Simulation summary

HSE12s predicts that hcp Au (P63/mmc) (uniaxial strain ∥ [11-20]: +0.5%) has a density of states within about 0.2 eV of the Fermi energy of 0.256 states/eV per atom and an avg. Fermi velocity vF of 14.62 10⁵ m/s. PET-OMat-S (machine-learned potential) predicts that Cs2H2FCl3 (Fmm2) (+2.4% axial strain along [100] at fixed cross-section) has an E_strain of 0.927 meV atom⁻¹ and a σ_uniaxial (tensile > 0) of 0.430 GPa. SevenNet-l3i5+D3(BJ) (machine-learned potential) gives LiTiNO (Pmmn) a mean atomic volume of 8.9 Å^3/atom. PET-OMAD-S+D3(BJ) (machine-learned potential) gives orthorhombic tridymite (SiO2) (C2221) (+2% (100) biaxial strain, out-of-plane dimension fixed) an E_strain of 3.372 meV atom⁻¹ and an avg. in-plane stress (+ = tension) of 1.849 GPa.